{"formula": "oxygen vacancy near the SiO2/Si(111) interface", "case": "within a-SiO2, 2.5 Å beyond interface 2, first shell of 2 Si", "xc": "HSE", "remark": "one site in one model; the carrier is trapped on other atoms nearby; its rebonding leaves an atom further out short of a bond; the defect moves or rebonds away from this site", "shortest Si-Si distance across the vacancy in charge state +1 [Å]": 4.67, "max. Hirshfeld spin per atom (Si, q = +1) [Bohr magnetons]": 0.49}
{"formula": "InGaZnO4 (IGZO)", "sg": "P2/m, No. 10", "case": "vacancy-aluminum pair (v_{Ga}–Al_{Zn}), ordered cations, spin moment of 1 μB in the -1 charge state and 0 μB in the -2 charge state", "xc": "r²SCAN", "remark": "one charge is never the lowest (negative U); the same atoms are lower as another defect; from an extrapolated curve; such barriers missed their lab check, and real ones can be far lower", "classical barrier to hole trapping by the defect in charge state -2, from configuration-coordinate curves [eV]": 0.04}
{"formula": "gaseous SeCl(OtBu)", "case": "name: (tert-butoxo)chloroselenium", "xc": "B2GP-PLYP-D3(BJ)//ωB97X-D3(BJ)", "remark": "not checked against measurements", "VIE [eV]": 8.59, "adiabatic EA [eV]": 1.69, "E(neutral) − E(anion) at the anion's equilibrium geometry [eV]": 3.36}
{"formula": "monoclinic hafnia", "sg": "P2_1/c, No. 14", "case": "iron at an interstitial site (Fe_{i}), spin-polarized, total moment 3 μB at charge state +3 and 4 μB at charge state +2", "xc": "HISS", "remark": "a lower electronic state was found; such values missed their lab check", "relaxation energy in charge state +3, from the equilibrium geometry of charge state +2 [eV]": 1.44, "Huang–Rhys factor in charge state +3, starting from the geometry of charge state +2": 26, "effective phonon energy ħΩ in charge state +3, along the +3/+2 configuration coordinate [meV]": 50, "relaxation energy in charge state +2, from the equilibrium geometry of charge state +3 [eV]": 1.54, "Huang–Rhys factor in charge state +2, starting from the geometry of charge state +3": 31, "effective phonon energy ħΩ in charge state +2, along the +3/+2 configuration coordinate [meV]": 46}
{"formula": "polar o-HfO2 co-doped on the cation sublattice with Al (6.25%) and Mo (3.12%)", "case": "stress-free, Hf29Al2MoO64 SQS supercell, one configuration", "xc": "HSE", "remark": "not checked against measurements", "a lattice parameter [Å]": 5.284, "cell parameter b [Å]": 5.001, "c [Å]": 5.046}
{"formula": "reaction Ti(CH3)2Cp2* → Ti(CH2)(CH3)Cp2* + H* on Si-terminated C54-TiSi2(111) precovered with 2.8 (Cp) per nm²", "case": "surface cell area 1.82 nm²", "xc": "rev-vdW-DF2", "remark": "this method missed its lab check on clean surfaces' barriers; the layer rearranges into a higher form than its reference, and a lower one may exist; any barrier to entering the layer is left out", "apparent activation energy relative to the gas-phase reactant [eV]": 0.29}
{"formula": "H elimination from AlH3(N(CH3)3)* on Rh(111) precovered by 6.0 Cl/nm², yielding AlH2(N(CH3)3)* + H*", "case": "surface cell area 1.01 nm²", "xc": "r2SCAN+rVV10//rev-vdW-DF2", "remark": "the same calculation in rev-vdW-DF2 missed its lab check on clean surfaces' barriers; an adsorbed state may be short-lived; it may split as it lands; the saddle has no imaginary mode on a rigid slab; the saddle is mainly another motion than the bond's breaking; the slab's lower magnetic state isn't used", "activation barrier relative to the adsorbed reactant [eV]": 0.01}
{"formula": "Me-amd* → CH3NC(CH3)NCH2* + H* on Co(0001)", "case": "Me-amd: N,N'-dimethylacetamidinate", "xc": "RPBE//rev-vdW-DF2", "remark": "not checked against measurements", "reaction energy relative to isolated adsorbed species, without coadsorbate interactions [eV]": 0.08}
{"formula": "amorphous indium-gallium oxide (2:1 In:Ga)", "case": "O atom (bonded to 2 In and 2 Ga; to 3 In and 2 Ga without the defect; 3.50 Å from the defect) at an O vacancy holding one H (charge +1; as H on metal; the missing O was bonded to 2 In and 2 Ga; nearest metals Ga at 1.8 Å, Ga at 2.6 Å, In at 2.7 Å, Ga at 3.5 Å and Ga at 3.5 Å)", "xc": "r²SCAN", "remark": "not checked against measurements; a learned potential made the glass; includes a lasting rearrangement of the glass; without the cell's charged background, about 0.2 eV higher per unit of positive charge; with the core hole its sign may differ", "initial-state contribution to the O 1s binding energy shift from the average over O atoms in the defect-free film [eV]": -0.07, "initial-state oxygen 1s core-electron binding energy minus that of the same atom without the defect [eV]": -0.19}
{"formula": "alpha-arsenic selenide", "case": "arsenic-site palladium (Pd_{As}), Wyckoff site 4e with 3 Se neighbors at an average distance of 2.42 Å, under the growth conditions most favorable to the defect, Δμ_Pd = -0.87 eV and Δμ_As = -0.27 eV relative to the elemental phases", "xc": "r2SCAN+rVV10 with HSE06 band edges", "remark": "not checked against measurements", "defect formation energy ΔH_D,q (q = +3, E_F = E_V) [eV]": 1.59, "defect formation energy ΔH_D,q (q = +1, E_F = E_V) [eV]": 1.11, "defect formation energy ΔH_D,q (q = 0, E_F = E_V) [eV]": 1.50, "defect formation energy ΔH_D,q (q = -1, E_F = E_V) [eV]": 2.56, "defect formation energy ΔH_D,q (q = -2, E_F = E_V) [eV]": 4.33, "defect formation energy ΔH_D,q (q = -3, E_F = E_V) [eV]": 5.93}
{"formula": "A-type lanthana", "case": "lanthanum-site vanadium, spin-polarized, total moment 2 μB at charge state 0 and 3 μB at charge state -1", "xc": "r²SCAN", "remark": "this method missed its lab check", "transition level ε(0/-) measured from the VBM [eV]": 3.70, "transition level ε(0/-) measured down from the CBM [eV]": 0.53}
{"formula": "a-InGaZnO (In:Ga:Zn = 3:2:1)", "case": "O atom (of those within 4 Å) whose 1s level changes most at an O vacancy holding one H (charge -1; with two electrons trapped on metals)", "xc": "r2SCAN ΔSCF", "remark": "not checked against measurements; a learned potential made the glass; without the cell's charged background, about 0.2 eV higher per unit of positive charge; most sites may ionize in a larger cell; some sites include a lasting rearrangement of the glass; most sites are probably less stable than at charge +1", "avg. ΔBE(O 1s) (32 sites, vs. mean O BE of the defect-free film) [eV]": -0.31, "lowest O 1s core-level shift among 32 sites, relative to the mean O 1s binding energy of the defect-free film [eV]": -1.04, "O 1s binding energy minus its mean over O atoms in the defect-free film, highest of 32 sites [eV]": 0.76, "site-averaged oxygen 1s core-electron binding energy shift (ΔCEBE) for the 8 sites bonded to 2 indium and 1 gallium atoms, relative to the oxygen mean in the defect-free film [eV]": -0.40, "O 1s BE shift vs. the defect-free film's O mean (average of the 3 sites with 2 In, 1 Ga, and 1 Zn nearest neighbors) [eV]": 0.11, "O 1s XPS binding-energy shift from the element's average in the defect-free film (mean over the 4 sites 3-fold coordinated by In) [eV]": -0.88}